Calculated properties

Formula, Space group, System, Theory, Remark, Result
CrAlMgS4, Pnma, temperature: 300, r2SCAN+rVV10, without scattering by spins, "max. principal κL (300 K, BTE, r2SCAN) 9.89 W m-1 K-1; direction-averaged phonon thermal conductivity of the isotopically pure crystal at 300 K from the Boltzmann transport equation with r2SCAN 8.23 W m-1 K-1; κ_lat along the a axis at 300 K from the phonon Boltzmann equation in r2SCAN 5.25 W m-1 K-1; b-axis κl at T = 300 K obtained by solving the BTE with the r²SCAN functional 9.20 W m-1 K-1; r2SCAN BTE lattice thermal conductivity along c at 300 K 9.89 W m-1 K-1"
AlCuSiSe4, I-4, -, r2SCAN+rVV10, -, "max. principal κL (300 K, BTE, r2SCAN) 8.07 W m-1 K-1"
KSbO3, R-3, -, r2SCAN+rVV10, -, "max. principal κL (300 K, BTE, r2SCAN) 8.57 W m-1 K-1"
CdBeSe2, I-42d, -, r2SCAN, -, "max. principal κL (300 K, BTE, r2SCAN) 7.65 W m-1 K-1"
HgCuAgSiS4, Pc, temperature: 300, r2SCAN+rVV10, -, "max. principal κL (300 K, BTE, r2SCAN) 0.64 W m-1 K-1; direction-averaged phonon thermal conductivity of the isotopically pure crystal at 300 K from the Boltzmann transport equation with r2SCAN 0.60 W m-1 K-1; 4-phonon to total scattering rate ratio for heat-carrying modes (phonon BTE, r2SCAN, 300 K) 30.2 %; r2SCAN BTE mean free path Λ50 at 50% thermal conductivity accumulation at 300 K 29.7 nm; κ_lat along the a axis at 300 K from the phonon Boltzmann equation in r2SCAN 0.59 W m-1 K-1; b-axis κl at T = 300 K obtained by solving the BTE with the r²SCAN functional 0.59 W m-1 K-1"
Al4GeO8, C2/m, -, r2SCAN, -, "max. principal κL (300 K, BTE, r2SCAN) 41.28 W m-1 K-1; lattice thermal conductivity enhancement on isotopic purification at 300 K (r2SCAN) 1.51 %"
4H-cadmium bromide, -, -, r2SCAN+rVV10, -, "max. principal κL (300 K, BTE, r2SCAN) 2.33 W m-1 K-1"
Zr6CI12, R-3, -, r2SCAN, -, "max. principal κL (300 K, BTE, r2SCAN) 0.55 W m-1 K-1"